Calculated properties

With rev-vdW-DF2, we obtain for CH3CH2I(ad) → CH2CH2I(ad) + H(ad) on EtCp/Ir(111) (EtCp precoverage 1.9 × 10¹⁴ cm⁻²) (1.61 nm² cell) (remark: this method missed its lab check on clean surfaces' barriers; the clean surface's cell may differ in width; further bonds break past the saddle) a difference in gas-referenced transition-state energy between the covered and clean surfaces (covered − clean) of 0.32 eV.
Calculations on the reaction Ru(Me-amd)(CO)* → Ru(CO)* + Me-amd* on Ru(10-15) precovered with 11.8 O per nm² (1.35 nm² cell, Me-amd: N,N'-dimethylacetamidinate) with optB88-vdW//rev-vdW-DF2 (remark: the same calculation in rev-vdW-DF2 missed its lab check on clean surfaces' barriers; the saddle has no imaginary mode on a rigid slab; the search may have missed a lower arrangement of the layer; DFT didn't follow the whole path; it binds differently on the clean surface) yield a difference in gas-referenced transition-state energy between the covered and clean surfaces (covered − clean) of 2.95 eV.
Calculations on the reaction Mo((CH3)3CN)2(N(CH3)2)2* → Mo(CH3C(CH2)(CH3)N)((CH3)3CN)(N(CH3)2)2* + H* on Mo(321) precovered with 9.0 NH per nm² (1.67 nm² cell) with rev-vdW-DF2 (remark: this method missed its lab check on clean surfaces' barriers; the barrier may be far too high, as the path may not begin at the reactant's lowest pose; the search may have missed a lower arrangement of the layer; the clean surface was searched harder than the layer; it binds differently on the clean surface) yield a difference in gas-referenced transition-state energy between the covered and clean surfaces (covered − clean) of 4.23 eV.
With r2SCAN+rVV10//rev-vdW-DF2, we obtain for the reaction Rh(MeCp)(chd)* → Rh(MeCp)* + chd* on Rh(111) precovered with 1.3 (MeCp) per nm² (1.57 nm² cell, chd: 1,3-cyclohexadiene) (remark: the same calculation in rev-vdW-DF2 missed its lab check on clean surfaces' barriers; the barrier may be too high, as the path starts above the reactants' lowest state; the energy of spin polarization is rev-vdW-DF2's; the saddle is mainly another motion than the bond's breaking; the slab's lower magnetic state isn't used; the clean surface's value is doubtful) a difference in gas-referenced transition-state energy between the covered and clean surfaces (covered − clean) of 0.73 eV.